Simulation summary

Ge-H bond scission by HF in Ge(GeH3)2F-H (a Ge model cluster) in water, 3 extra explicit H2O, [etchant] = 1 M, associative pathway; ωB97M-V/SMD//B3LYP-D4 (remark: this method missed its lab check; ωB97M-V's barriers for Ge and SiGe are far above those from measured etch rates); effective activation Gibbs energy at 25 °C (maximum rise above the lowest preceding minimum, reactants included) 122.3 kJ/mol; lg(k/s⁻¹) per bond from Eyring theory at 25 °C and c(etchant) = 1 mol/L -8.6; dilute-limit log k at 25 °C (k = second-order Eyring rate constant per bond in M⁻¹ s⁻¹) -8.6
Si–F bond cleavage in SiH3-F by H2O in aqueous solution, pure water, 3 explicit water molecules added, via the associative pathway; PBE0-D3(BJ)/SMD//B3LYP-D4 (remark: this method missed its lab check); effective activation Gibbs energy at 25 °C (maximum rise above the lowest preceding minimum, reactants included) 56.4 kJ/mol; log10 of the Eyring rate constant per bond (s⁻¹) in pure water at 25 °C 2.9
wet-etch reaction in which HCl in water breaks the Si-Si bond of silicon modeled as a SiH2(SiH3)-SiH3 cluster, 3 additional explicit water molecules, 1 M preassociated etchant, direct pathway without adduct formation; ωB97M-V/C-PCM//B3LYP-D4 (remark: this method missed its lab check); effective activation Gibbs energy at 25 °C (maximum rise above the lowest preceding minimum, reactants included) 131.1 kJ/mol; log10 of the reaction rate per bond in 1/s from the Eyring equation at 25 °C with the preassociated etchant complex at 1 M -10.2
SiF3-OSi(NH2)3 + F⁻ reaction in water (Si–O cleavage, silicon oxynitride cluster model), 3 extra explicit H2O, [etchant] = 1 M, associative pathway; ωB97M-V/C-PCM//B3LYP-D4 (remark: this method missed its lab check); effective activation Gibbs energy at 25 °C (maximum rise above the lowest preceding minimum, reactants included) 53.9 kJ/mol; lg(k/s⁻¹) per bond from Eyring theory at 25 °C and c(etchant) = 1 mol/L 3.4